Computed values

Compound  System  Method  Remark  Result
germanium  defect pair of In on a lattice site and P on a lattice site, at the measured lattice, charge 0, atom: Ge with 1 P at 2.39 Å and 3 Ge at 2.45 to 2.47 Å, 2.4 Å from the defect  r²SCAN  -  net Bader charge on Ge in the ground state 0.17 e; Δq_Bader(Ge) relative to the pristine bulk 0.17 e
Si0.5Ge0.5(100), with OH on each dimer's Si and H on its Ge, on alternate sides of the row  surface Ge atom (bonded to H and 2 Ge, and to C of the adsorbate; 1.4 Å below the adsorbate-free surface's top heavy atom) beside reacted CO (inserted into a surface Ge-Si bond), coverage 0.82 per nm²  r2SCAN on r2SCAN+rVV10 geometries  one random arrangement of the alloy; other products may be lower  Ge Bader charge (ground state) 0.58 e; Ge Bader charge (core-hole state, incl. hole charge) 0.34 e